Task: estimate the r²SCAN result for neutral Hf on the Zr site (site 1 of 3) in C₃HfNZr₃ in R3m, No. 160 (32 atoms per supercell).
Answer: average nearest-neighbor outward relaxation at the defect site -0.017 Å and maximum host-atom displacement Δr_max 0.018 Å

Q: What does HSE06 give for neutral As on the In site in CuPt-ordered As₂GaIn (28 atoms per supercell) (remark: doubtful)?
A: The total spin moment per cell is 0.000 μ_B.